{"compound": "SiCl2(ads) on NbSi2(10-12) with Si termination", "method": "r²SCAN+rVV10//rev-vdW-DF2", "remark": "the same calculation in rev-vdW-DF2 missed its lab check on binding energies", "harmonic-oscillator adsorption free energy at 10 Pa, 200 °C [eV]": -1.06, "harmonic-oscillator adsorption free energy at 10 Pa, 300 °C [eV]": -0.81, "harmonic-oscillator adsorption free energy at 10 Pa, 400 °C [eV]": -0.56}
{"compound": "SiCl4_ads on rhodium (211)", "method": "rev-vdW-DF2", "remark": "this method missed its lab check on binding energies", "harmonic-oscillator adsorption free energy at 10 Pa, 200 °C [eV]": 0.36, "harmonic-oscillator adsorption free energy at 10 Pa, 300 °C [eV]": 0.60, "harmonic-oscillator adsorption free energy at 10 Pa, 400 °C [eV]": 0.83}
{"compound": "SiH4_ads on molybdenum (111)", "method": "r²SCAN+rVV10//rev-vdW-DF2", "remark": "the same calculation in rev-vdW-DF2 missed its lab check on binding energies; some starts fell apart, so it may be short-lived", "harmonic-oscillator adsorption free energy at 10 Pa, 200 °C [eV]": -0.57, "harmonic-oscillator adsorption free energy at 10 Pa, 300 °C [eV]": -0.36, "harmonic-oscillator adsorption free energy at 10 Pa, 400 °C [eV]": -0.15}
{"compound": "SiCl2 adsorbed on Si-terminated MnP-type RhSi(011) (axes b < a < c)", "method": "RPBE//rev-vdW-DF2", "remark": "the same calculation in rev-vdW-DF2 missed its lab check on binding energies", "harmonic-oscillator adsorption free energy at 10 Pa, 200 °C [eV]": -0.58, "harmonic-oscillator adsorption free energy at 10 Pa, 300 °C [eV]": -0.32, "harmonic-oscillator adsorption free energy at 10 Pa, 400 °C [eV]": -0.07}
{"compound": "adsorbed cyclic CH2CH2CH2CH2CHCH on the TiN(100) surface exposing both N and Ti", "method": "optB88-vdW//rev-vdW-DF2", "remark": "the same calculation in rev-vdW-DF2 missed its lab check on binding energies", "harmonic-oscillator adsorption free energy at 10 Pa, 200 °C [eV]": 0.42, "harmonic-oscillator adsorption free energy at 10 Pa, 300 °C [eV]": 0.66, "harmonic-oscillator adsorption free energy at 10 Pa, 400 °C [eV]": 0.90}
{"compound": "SiF2 adsorbed on Si-terminated TaSi2(10-12)", "method": "RPBE//rev-vdW-DF2", "remark": "the same calculation in rev-vdW-DF2 missed its lab check on binding energies", "harmonic-oscillator adsorption free energy at 10 Pa, 200 °C [eV]": -0.06, "harmonic-oscillator adsorption free energy at 10 Pa, 300 °C [eV]": 0.19, "harmonic-oscillator adsorption free energy at 10 Pa, 400 °C [eV]": 0.43}
{"compound": "atomic Br adsorbed on Mo/N-terminated β-Mo2N(001)", "method": "RPBE//rev-vdW-DF2", "remark": "the same calculation in rev-vdW-DF2 missed its lab check on binding energies", "harmonic-oscillator adsorption free energy at 10 Pa, 200 °C [eV]": -2.33, "harmonic-oscillator adsorption free energy at 10 Pa, 300 °C [eV]": -2.13, "harmonic-oscillator adsorption free energy at 10 Pa, 400 °C [eV]": -1.93}
{"compound": "Ir(EtCp)(cod) adsorbed on Ir(211)", "system": "cod: 1,5-cyclooctadiene", "method": "rev-vdW-DF2", "remark": "this method missed its lab check on binding energies", "harmonic-oscillator adsorption free energy at 10 Pa, 200 °C [eV]": -2.82, "harmonic-oscillator adsorption free energy at 10 Pa, 300 °C [eV]": -2.48, "harmonic-oscillator adsorption free energy at 10 Pa, 400 °C [eV]": -2.15}
{"compound": "SiCl2(ads) on PtSi(011) (b < a < c setting) with outermost Si layer", "method": "rev-vdW-DF2", "remark": "this method missed its lab check on binding energies", "harmonic-oscillator adsorption free energy at 10 Pa, 200 °C [eV]": -0.79, "harmonic-oscillator adsorption free energy at 10 Pa, 300 °C [eV]": -0.53, "harmonic-oscillator adsorption free energy at 10 Pa, 400 °C [eV]": -0.28}
{"compound": "SiCl2(ads) on IrSi(011) (b < a < c setting) with outermost Si layer", "method": "r²SCAN+rVV10//rev-vdW-DF2", "remark": "the same calculation in rev-vdW-DF2 missed its lab check on binding energies; some starts fell apart, so it may be short-lived", "harmonic-oscillator adsorption free energy at 10 Pa, 200 °C [eV]": -2.22, "harmonic-oscillator adsorption free energy at 10 Pa, 300 °C [eV]": -1.96, "harmonic-oscillator adsorption free energy at 10 Pa, 400 °C [eV]": -1.70}
{"compound": "CH3NCH2 adsorbed on the (010) surface of ScSi with mixed Sc/Si termination (lattice parameters c < a < b)", "method": "optB88-vdW//rev-vdW-DF2", "remark": "the same calculation in rev-vdW-DF2 missed its lab check on binding energies; the program warned about an electronic state", "harmonic-oscillator adsorption free energy at 10 Pa, 200 °C [eV]": -0.60, "harmonic-oscillator adsorption free energy at 10 Pa, 300 °C [eV]": -0.35, "harmonic-oscillator adsorption free energy at 10 Pa, 400 °C [eV]": -0.10}
{"compound": "CH3CHCH2(ads) on CoSi(100) with Co/Si termination", "method": "optB88-vdW//rev-vdW-DF2", "remark": "the same calculation in rev-vdW-DF2 missed its lab check on binding energies", "harmonic-oscillator adsorption free energy at 10 Pa, 200 °C [eV]": 0.02, "harmonic-oscillator adsorption free energy at 10 Pa, 300 °C [eV]": 0.29, "harmonic-oscillator adsorption free energy at 10 Pa, 400 °C [eV]": 0.55}